Calculated properties

[RPBE//rev-vdW-DF2] elementary step SiH3CH3(ads) → SiH2CH3(ads) + H(ads) on CH3-precovered (7.6 nm⁻²) δ-Ni2Si(100) with Ni termination, indexed in the b < a < c setting, 1.05 nm² cell (remark: the layer rearranges into a higher form than its reference, and a lower one may exist; the search may have missed a lower arrangement of the layer; getting through the layer probably has a higher barrier; it binds differently on the clean surface): transition-state energy relative to that on the clean surface, both referenced to the gas phase = 2.58 eV
[ωB97M-V//ωB97X-D3(BJ)] gaseous Hf(SiH3)(NMe2)3, name: tris(dimethylamido)(silyl)hafnium (remark: the ion is at best metastable): Hf 5d character of the excess-electron orbital in the relaxed anion = 70 %, H 1s character of the excess-electron orbital in the relaxed anion = 9 %, contribution from outside the free atoms' occupied shells to the extra electron's orbital in the optimised anion = 10 %, r_rms of the extra electron's orbital in the relaxed anion = 2.0 angstrom
[optB88-vdW on rev-vdW-DF2 geometries] clean molybdenum (110) surface, ordered monolayer of the phosphonic acid C11H26NO3P (R-PO(OH)2 → RPO3H* + ½ H2, R = 11-aminoundecyl), 3.58 molecules per nm², 1 per cell (remark: this kind of calculation missed its lab check; such changes were mostly too negative; noisy by about 0.05 eV): work function change upon coating = -1.86 eV
[PBEsol at r2SCAN's lattice] cassiterite (SnO2), N-Zn pair (NO–ZnSn), charge +2, C1 symmetry, local vibrational mode: the 2nd highest of 2 found about its light atoms, an asymmetric O-N-O stretch (remark: its lab check passed, but had no case like this): harmonic vibrational frequency = 844 cm⁻¹
[HSE06 on r2SCAN+rVV10 geometries] layered hexagonal (held flat) ZnO with Cd on 8.33% of the cation sites, clamped to the wurtzite phase's (0001) plane at 0% biaxial strain, one quasi-random Zn44Cd4O48 cell (remark: this method missed its lab check): calculated bandgap energy (counting any defect levels) = 2.66 eV
[binary-encounter-Bethe (BEB) theory on Hartree-Fock orbitals with an ωB97M-V threshold] gaseous NiF(dmamp), name: (1-dimethylamino-2-methyl-2-propoxo)fluoronickel (remark: not checked against measurements; its ionization threshold is unsure): Maxwellian-averaged ionization rate coefficient at an electron temperature of 2 eV = 2.4e-16 m³/s, Maxwellian-averaged ionization rate coefficient at an electron temperature of 3 eV = 2.3e-15 m³/s
[DD-PBE0 on HSE06 geometries] monoclinic ZrO2 [P21/c, #14], F-N pair (FO–NO), charge -1, spin 1/2, on the O site with 4 Zr at a mean 2.21 Å and the O site with 3 Zr at a mean 2.09 Å, about C1 symmetry, nucleus: Zr with 7 O at 2.06 to 2.30 Å, 5.7 Å from the atom with the most spin: spin-up minus spin-down electron count in the atom's Voronoi cell = 0.010 electrons
[rev-vdW-DF2//r2SCAN+rVV10] SiMe3(NHSiMe3) adsorbed on fluorinated anatase TiO2(101), with 5.2 terminal F and 5.2 bridging F per nm², coverage 0.86 per nm², intact (remark: not checked against measurements; the gap nearly closes, so it's sensitive to the cell and method): E_ads (negative for stable adsorption) = -0.68 eV
[DFT-r2SCAN] amorphous gallium-zinc oxide (2:1 Ga:Zn), Ga atom (bonded to 5 O; 2.60 Å from the defect) at interstitial H (charge +1; as a hydroxyl; nearest metals Ga at 2.3 Å, Ga at 2.4 Å, Ga at 2.6 Å, Ga at 3.3 Å and Ga at 3.3 Å) (remark: such values missed their lab check; a learned potential made the glass): ⁷¹Ga quadrupolar coupling constant C_Q = 18.4 MHz, EFG asymmetry parameter η = 0.88
[r2SCAN+rVV10] a shorted capacitor of wurtzite Al0.86B0.14N (0001) between N-ended TaN(111) electrodes, 8 cation planes thick, ordered alloy with zigzag chains of the rarer cation, rock-salt TaN strained to fit the film, single domain (remark: not checked against measurements; an electrode reconstructed; an interface reacted): ratio of the out-of-plane polarization in the middle of the film to that of the bulk = 102 %
[r2SCAN+rVV10] Nb adatom on Os(0001): shortest interatomic distance to Os at the top of the lowest hopping barrier = 2.39 angstrom, adatom z coordinate at the saddle point of the easiest hop, with the clean surface's topmost atom at z = 0 = 1.91 angstrom, Bader charge at the saddle point of the lowest-barrier hop = 0.96 e, magnitude of the adatom's Hirshfeld spin moment at the transition state of the lowest-barrier hop = 0.00 Bohr magnetons
[r2SCAN+rVV10//rev-vdW-DF2] CH3Cl on Al-terminated Ni2Al3(10-11) (remark: the same calculation in rev-vdW-DF2 missed its lab check): adsorption energy (negative values indicate binding) = -0.49 eV, E_form (ref. CH4(g), HCl(g), H2(g)) = 0.45 eV
[r2SCAN+rVV10] LiF(100), ligand transfer F* + BCl3 → Cl* + BFCl2, which hands Cl to a top Li atom (originally bonded to 5 F), 1.18 nm² cell (remark: this method missed its lab check on barriers; a lower path may exist; the saddle may be that of another motion): reaction barrier with respect to the adsorbed reactant = 0.54 eV, ETS − E_separated reactants = -0.27 eV, reverse barrier (from the adsorbed state) = 0.43 eV
[rev-vdW-DF2 on r2SCAN+rVV10 geometries] one Ne atom on free-standing graphene with a four-atom hole (one C and its three neighbours) (remark: r2SCAN+rVV10 missed its lab check on the few such cases measured): energy of physisorption (negative if energetically favourable) = -0.036 eV
[PBEsol on HSE06 geometries] β-Ga2O3 [C2/m], Cl on O's site next to Li on Ga's site, charge 0, spin 1/2, on the Ga site with 4 O at a mean 1.84 Å and the O site with 3 Ga at a mean 1.91 Å, about C1 symmetry, nucleus: Ga with 4 O at 1.83 to 1.86 Å, 3.28 Å from the atom with the most spin: spin-up minus spin-down electron count in the atom's Voronoi cell = -0.001 electrons
[DFT-PBEsol] a 4-atom Sb cluster on Pt(111), lowest form found, unreacted with the surface (remark: the same calculation in r2SCAN+rVV10 missed its lab check; a larger cell may hold a lower, longer shape): −E_form per atom of the adsorbed cluster, relative to isolated adatoms (positive = stable) = -0.38 eV, E_detach (one atom to an isolated adatom) = -0.64 eV, E_bind per atom, free-atom reference (positive = stable) = 4.76 eV, fragmentation energy, N → 2 + 2 atoms, both fragments adsorbed = -0.64 eV
[TASK] N on O's site near the interface of amorphous HfO2 on amorphous InGa3Zn2O8, 2.3 Å into the amorphous InGa3Zn2O8 from interface 1 (remark: one site in one model; includes a wider rearrangement of the stack; its depth differs with its charge; the same calculation in HSE06 missed its lab check): Fermi level above the amorphous InGa3Zn2O8 VBM at which charge states +4 and +1 have equal formation energy = 1.40 eV, Fermi level above the amorphous InGa3Zn2O8 VBM at which charge states +4 and 0 have equal formation energy = 1.34 eV
[TASK] interstitial H near the GeO2/Ge(001) interface, 5.0 Å into the amorphous GeO2 from interface 1, bonded to 1 O at charge +1, bonded to 1 O at charge -1 (remark: one site in one model; a metastable level in HSE06; includes a wider rearrangement of the stack; the H stays a proton, with its electrons on the stack's own atoms; not converged with the cell's size; the same calculation in HSE06 missed its lab check): energy of the 0/-1 charge transition level above the valence-band maximum of germanium = 0.12 eV
[r2SCAN+rVV10] NH2/NH-terminated β-Si3N4(0001) (6.0 NH2/nm², 6.0 NH/nm²), etch step (*N)2(*NH)SiF + HF(g) → (*N)2SiF2···*NH2 (HF adding across the Si-N back bond (to *NH); biaxially strained by +4%), 1.62 nm² cell: ΔZPE‡ (relative to the adsorbed state) = 0.05 eV
[r2SCAN on HSE06 geometries] m-HfO2, Al-Cu pair (Al_{Hf}–Cu_{i}), charge -1, spin 1/2, about C1 symmetry, nucleus: Hf with 7 O at 2.08 to 2.28 Å and 1 Cu at 2.60 Å, 2.6 Å from the atom with the most spin (remark: this charge is never the stable one): spin-up minus spin-down electron count in the atom's Voronoi cell = 0.151 electrons
[r2SCAN+rVV10] MeOH adsorbed on α-cristobalite SiO2(101) with 4.9 NH2 per nm², coverage 0.61 per nm², intact (remark: the surface is metastable, as it has a lower form): surface deformation energy = 0.09 eV, adsorbate distortion energy = 0.01 eV, interaction energy between the distorted adsorbate and distorted surface = -0.71 eV, nonlocal dispersion contribution to the adsorption energy = -0.16 eV, ΔZPE of adsorption = 0.05 eV, highest harmonic ν̃ of the adsorbate = 3451 cm⁻¹
[RPBE//rev-vdW-DF2] CH2OH adsorbed on Rh(211) precovered with 1.7 acac per nm², 1.78 nm² cell, acac: acetylacetonate (remark: the same calculation in rev-vdW-DF2 missed its lab check on clean surfaces): E_form (ref. CH4(g), H2O(g), H2(g)) = 1.50 eV
[HSE06 on r2SCAN geometries] In-Ga-Zn oxide (amorphous, 10:1:1 metal atomic ratio), Zn atom (bonded to 4 O; 3.07 Å from the defect) at an O vacancy (charge +2; the missing O was bonded to 3 In and 1 Zn; nearest metals In at 2.0 Å, Zn at 2.2 Å, In at 2.2 Å, In at 2.9 Å and Zn at 3.1 Å) (remark: such values missed their lab check; a learned potential made the glass; includes a lasting rearrangement of the glass): C_Q (e²qQ/h) of ⁶⁷Zn = 17.5 MHz
[RPBE on r2SCAN geometries] an extra Sn atom in amorphous Ru72B28, relaxed from the largest voids, mean over sites (remark: the same calculation in r2SCAN missed its lab check; a learned potential made the glass; other atoms move most in some hops; single hops understate the barrier to diffusion): lowest hopping barrier (single jump) = 2.13 eV